Computed values

formula	case	theory	remark	conversion reaction energy [eV]
clean Sc₂O₃(111) slab with the bixbyite structure	reaction Sc* + NbCl5(g) → [1 Nb in Sc's place, with 2 Cl adsorbed]* + ScCl3(g) at a top Sc atom (originally bonded to 5 O), 1.67 nm² cell	HSE06-D3(BJ)//r2SCAN+rVV10	not checked against measurements	-3.54